Calculated properties

hybrid DFT (HSE06) run on monoclinic Al7BN8 [Cm], point defect Mo_{B}, an ordered alloy (remark: less sure for a partly filled d or f shell; the host's gap may be too narrow) finished: (0/-1) CTL above the VBM = 3.71 eV, (0/-1) CTL below the CBM = 1.34 eV
hybrid DFT (HSE06) run on α-gallium sesquioxide, point defect N_{O} (remark: the host's gap may be too narrow; not checked against measurements) finished: (0/-1) CTL above the VBM = 2.20 eV, (0/-1) CTL below the CBM = 2.44 eV [observed: Ga2O3 (β, C2/m): defect level above the valence band 0.165 eV (film, for N, acceptor)]
DD-RSH-CAM run on monoclinic ZrO2 [P21/c], interstitial Mn (remark: a lower state may be missing; less sure for a partly filled d or f shell; this method missed its lab check) finished: (0/-1) CTL above the VBM = 5.68 eV, (0/-1) CTL below the CBM = 0.61 eV
DD-RSH-CAM run on α-trisilicon tetranitride, point defect Au_{i} (remark: a lower state may be missing; spin-orbit coupling matters here, and is left out; less sure for a partly filled d or f shell; an unsure finite-size correction; the carriers may be the host's own; a charge may not be stable; this method missed its lab check) finished: (-3/-5) CTL above the VBM = 6.67 eV, (-3/-5) CTL below the CBM = 0.58 eV
DFT (r2SCAN) run on sinoite (disilicon dinitride oxide), point defect V_{N}, net spin 0 μB at charge -1 and 1 μB at charge -2 (remark: this method missed its lab check) finished: (-1/-2) CTL above the VBM = 5.37 eV, (-1/-2) CTL below the CBM = 0.26 eV
hybrid DFT (HSE06) run on substitutional defect Sb_Sn in an unsupported SnO sheet one monolayer thick (remark: one charge is never the lowest in HSE06 (negative U); such values missed their lab check) finished: (+1/0) CTL above the VBM = 2.60 eV, (+1/0) CTL below the CBM = 1.39 eV, (+1/0) transition level referenced to vacuum = -3.50 eV, (0/-1) CTL above the VBM = 2.49 eV, (0/-1) CTL below the CBM = 1.50 eV, (0/-1) transition level referenced to vacuum = -3.61 eV
DD-RSH-CAM run on 3R-MoS2 [R3m], interstitial Cu (remark: a lower state may be missing; a less sure level; may be too deep; less sure for a partly filled d or f shell; this method missed its lab check) finished: (+1/0) CTL above the VBM = 1.25 eV, (+1/0) CTL below the CBM = 0.14 eV
DD-r²SCAN run on InGaZnO4 [P2/m], vacancy of Ga next to a vacancy of O, with its cations ordered, on the O site with 2 Ga + 2 Zn neighbours at a mean 1.99 Å, net spin 1 μB at charge +2 and 2 μB at charge +1, in a metastable form at charge +2 (remark: may be a broken-symmetry spin state; one charge is never the lowest (negative U)) finished: (+2/+1) CTL above the VBM = 1.00 eV, (+2/+1) CTL below the CBM = 3.08 eV